Calculated properties

Compound; Symmetry; System; Theory; Remark; E_vac − E_CBM [eV]
rock-salt RbH; -; (110) face, t_film = 8.4 Å; r2SCAN+rVV10; -; 0.59
hexagonal KMgAs; P6₃mc; (112̄0) face, t_film = 4.5 Å; revPBE+D3; -; 1.17
orthorhombic PbBr₂; Cmce; sheet, 3-layer-thick film; r2SCAN+rVV10; -; 4.17
SnSi3; R3m; (11-20) surface, 12.2 Å film, hydrogen-capped; PBE; -; 3.63
epsilon-GaTe; P-6m2; sheet, 2 layers; r2SCAN+D3(BJ); -; 3.81
chalcopyrite LiInTe2; I-42d; (110) surface, 4.6 Å film; HSE06; -; 3.64
In3P2As; Imm2; (100) surface, 4.2 Å film; r2SCAN; -; 3.50
monoclinic BiSb₅Se₃Te₆; Cm; sheet, 2-layer-thick film; PBE; doubtful; 4.48